First-principles data

Compound, Symmetry, System, Method, Remark, Result
Pt, Fm-3m, "unsupported 4.98-nm-thick nanosheet with (111) faces, made, 22 atomic layers", RPBE on rescaled PBEsol geometries, this method missed its lab check on elements' work functions, work function 5.56 eV
"bare tetragonal W2N(001), of the β-Mo2N type", -, "reaction H2 → H* + H* (with one H going to the surface's N), 1.46 nm² cell", rev-vdW-DF2//r2SCAN+rVV10, r2SCAN+rVV10 missed its lab check on barriers; its electronic state is in doubt; the adsorbed molecule has a nearly broken bond; the slab has a lower form, activation barrier (from the adsorbed state) 1.26 eV
bilayer of α-In2Se3-type In2S3 (fourfold side up) on α-In2Se3-type In2S3 (fourfold side down) sliding from AbBcA BcAaB to AbBcA CaBbC stacking, -, "sites lettered from the bottom, anions in capitals", rev-vdW-DF2, not checked against measurements; sensitive to the choice of valence shells; a change to the β form may be easier than sliding, sliding barrier (out of AbBcA BcAaB stacking) 26.62 meV per unit cell; sliding barrier per area (out of AbBcA BcAaB stacking) 2.031 meV/Å²; sliding barrier (out of AbBcA CaBbC stacking) 17.93 meV per unit cell
charge-compensated Sc-doped tetragonal HfO2 (P42/nmc) with Sc on 6.25% of cation sites and vacancies on 1.56% of O sites, -, "clamped to the polar phase's (001) plane at -2% biaxial strain, in its own lowest orientation, one quasi-random Hf30Sc2O63 cell", r2SCAN+rVV10, -, effective coordination number of Sc 6.6; mean bond length of Sc 2.156 Å; effective coordination number of Hf 6.9; mean bond length of Hf 2.133 Å; effective coordination number of O 3.5; mean bond length of O 2.134 Å
the gas-phase dissociation HfF2(NH2)⁻ → HfF(NH2) + F⁻, -, -, ωB97M-V//ωB97X-D3(BJ), not checked against measurements; the spin-orbit correction may lower a closed shell slightly too much, dissociation energy at 0 K 4.10 eV
a-SiO_x with x = 1.5 (simulation cell: Si44O66), -, "reaction Si-O + H2O → Si-OH + H-O of one molecule with one Si-O bond, at one 1.65 Å bond picked for a low transition state, with the attacked Si bonded to 3 O and 1 Si, and the leaving O to 2 Si at an angle of 121° to the bond", PBE0-D3(BJ) on r2SCAN+rVV10 geometries, not checked against measurements; the glass is a bond-switching model, energy of the molecule beside the bond before it reacts (relative to the free gas and the empty glass) -0.42 eV
tetragonal HfO2 (P42/nmc), -, "clamped to the polar phase's (101) plane at +2% biaxial strain, in its own lowest orientation", LDA, "the same calculation in r2SCAN+rVV10 missed its lab check; the tetragonal cell is distorted, and is tetragonal only on average", energy relative to the polar Pca21 film 49.9 meV per formula unit
amorphous InGaZnO4 (cooled at 270 K/ps), -, "Zn atom (bonded to 4 O; 2.48 Å from the defect) at interstitial H (charge -1; as a hydroxyl; nearest metals Zn at 2.4 Å, Zn at 2.5 Å, In at 2.7 Å, In at 2.8 Å and Ga at 3.2 Å)", LAK on r2SCAN geometries, "such values missed their lab check; a learned potential made the glass; metals trap two of the electrons, and in HSE06 such forms are almost never as stable as charge +1", quadrupole coupling C_Q of ⁶⁷Zn -29.9 MHz
reaction Mo(N(CH3)2)4(g) + 2 chd(g) → Mo(s) + 2 cyclo[CH2CH2CH2CH2CHCH](g) + 4 CH3NCH2(g), -, "chd: 1,3-cyclohexadiene", RPBE//rev-vdW-DF2, "this method missed its lab check, putting depositions too far uphill", electronic reaction energy -0.13 eV; reaction free energy with each gas at 1 bar (200 °C) -2.52 eV; reaction free energy with each gas at 1 bar (300 °C) -2.98 eV; reaction free energy with each gas at 1 bar (400 °C) -3.43 eV
"In-Ga-Zn oxide (amorphous, 2:1:2 metal atomic ratio)", -, "O atom (neighbours Zn at 1.93 Å (which has 4 O), In at 2.09 Å (5 O), In at 2.14 Å (6 O); 2.01 Å from the defect) at an O vacancy (charge +2; the missing O was bonded to 2 In and 2 Zn; nearest metals Zn at 1.8 Å, In at 2.3 Å, Zn at 2.9 Å, In at 2.9 Å and Zn at 3.2 Å), 1 eV broadening, energy scale calibrated to ZnO's measured peak", r2SCAN with a full core hole, not checked against measurements; a learned potential made the glass, peak cross-section of the O K-edge absorption (1st of 6 peaks) 0.91 Mb; peak cross-section of the O K-edge absorption (2nd of 6 peaks) 0.72 Mb; peak cross-section of the O K-edge absorption (3rd of 6 peaks) 0.70 Mb; peak cross-section of the O K-edge absorption (4th of 6 peaks) 0.62 Mb; peak cross-section of the O K-edge absorption (5th of 6 peaks) 0.52 Mb; peak cross-section of the O K-edge absorption (6th of 6 peaks) 0.37 Mb
an adatom of O on free-standing monolayer 2H-MoTe2, -, -, r2SCAN+rVV10, the same atoms are lower as another defect; not checked against measurements, binding energy of the free neutral atom to the sheet (positive if bound) 2.75 eV
gas-phase reaction NbF5 + HCOOH → Nb(HCOO)F4 + HF, -, -, transition-state theory with Eckart tunneling on r2SCAN-D4//ωB97X-D3(BJ), "the same calculation in ωB97M-V missed its lab check on rates; overstated, as the saddle lies below the reactants", "log10 of the rate constant in cm³ molecule⁻¹ s⁻¹ (100 °C, high-pressure limit) -14.5; log10 of the rate constant in cm³ molecule⁻¹ s⁻¹ (200 °C, high-pressure limit) -14.5; log10 of the rate constant in cm³ molecule⁻¹ s⁻¹ (300 °C, high-pressure limit) -14.5; log10 of the rate constant in cm³ molecule⁻¹ s⁻¹ (400 °C, high-pressure limit) -14.4"
"In-Ga-Zn oxide (amorphous, 1:1:4 metal atomic ratio)", -, "O atom (neighbours Zn at 1.94 Å (which has 4 O), Zn at 1.96 Å (4 O), Zn at 1.97 Å (4 O), Zn at 2.05 Å (5 O)), defect-free, quenched sample 4, 1 eV broadening, energy scale calibrated to ZnO's measured peak", r2SCAN with a full core hole, not checked against measurements; a learned potential made the glass, peak cross-section of the O K-edge absorption (1st of 3 peaks) 0.98 Mb; peak cross-section of the O K-edge absorption (2nd of 3 peaks) 0.85 Mb; peak cross-section of the O K-edge absorption (3rd of 3 peaks) 0.50 Mb
the gas-phase reaction CH3C(O)CHO → OCHCO + CH3, -, -, PBE0-D3(BJ), not checked against measurements, reaction enthalpy at 298 K 328.0 kJ/mol; reaction entropy at 298 K and 1 bar 162 J/(mol K)
"Ta/N co-substituted polar orthorhombic HfO2, Ta at 3.12% of the cation sublattice and N at 1.56% of the anion sublattice", -, "stress-free, one quasi-random Hf31TaO63N cell", GGA-PBEsol, not checked against measurements, Hill bulk modulus 222 GPa; Hill shear modulus 114 GPa
"wurtzite AlN alloyed with Be and Hf at 4.17% and 4.17% of the cation sites, respectively", -, "stress-free, one quasi-random Al44Be2Hf2N48 cell, uniform polarization reversal through the layered hexagonal structure", HSE06 on r2SCAN+rVV10 geometries, -, calculated band gap (at the transition state) 4.29 eV
otherwise H-passivated (110) surface of Si, -, "band of the twist of SiH2 bonded to Ge and Si (mixed with the rock of SiH3 bonded to Si; one mode per cell) at the reacting site after the step Si2H6(g) → Si2H5* + H* (at two bonded surface atoms (bare Ge and bare Ge)), 1.3 nm² cell", r2SCAN+rVV10, "not checked against measurements; this method's intensities are noisy on Si and Ge, and weak ones by twofold or more; the product may have lower forms", "infrared intensity (per cell, field normal to the surface) 2.1 km/mol"
gaseous Ge(NH2)3⁻, -, "singlet, anion of: triamidogermanium", ωB97X-D3(BJ), -, zero-point energy 2.066 eV
a-Ta2O5 (4.7 OH/nm²), -, "reaction Ru(EtCp)(NC4H4) → RuC11H13N(H)* (in which the surface's O-H bond parts, with what it took from the surface in brackets; Ru(EtCp)(NC4H4) = (ethylcyclopentadienyl)(pyrrolyl)ruthenium), 1.27 nm² cell", HSE06-D3(BJ)//r2SCAN+rVV10, not checked against measurements; one patch of a glass that a learned potential made; the path is probably at a poor site; the slab has a lower form, reaction energy (from the separated reactants to the adsorbed products) -1.95 eV
gaseous SnCl3Br, -, name: bromotrichlorotin, PBE0-D3(BJ)//ωB97X-D3(BJ), not checked against measurements, vertical ionization energy 11.14 eV; adiabatic ionization energy 10.65 eV; vertical electron affinity 1.49 eV; adiabatic electron affinity 2.57 eV; anion vertical detachment energy 3.65 eV
aqueous-phase reaction of the [B(OH)F2-F]⁻ anion with water to break the B-F bond, -, "3 further explicit waters, in pure water, dissociative path", B3LYP-D4/C-PCM, "this method missed its lab check; rough, as its top isn't a saddle", Gibbs energy rise at 25 °C (between the two points that set ωB97M-V's barrier) 80.8 kJ/mol
SiO2, P3121, "(10-11) surface, α-quartz structure, 16.7 Å slab, relaxed in the 1×1 cell, a corrugated cut whose sides interlock by 0.76 Å, with O outermost on both sides, for the O atom 0.70 Å below the outermost atom", r²SCAN, "the slab may have begun to change phase, so it may depend on the thickness; the indices depend on the axes' setting, which may be turned 180° about c from the usual one", outward displacement from the bulk site 0.42 Å; lateral displacement from the bulk site 0.04 Å; Bader charge -1.62 e; shortest O-Si distance 1.616 Å
the gas-phase reaction SnH3(NHMe) → SnH3 + NHMe, -, -, r2SCAN-D4//PBE0-D3(BJ), not checked against measurements, bond dissociation enthalpy at 298 K 250.0 kJ/mol
gaseous Pt(CO)4, -, name: tetracarbonylplatinum, PBE0-D3(BJ)//ωB97X-D3(BJ), -, adiabatic ionization energy 8.35 eV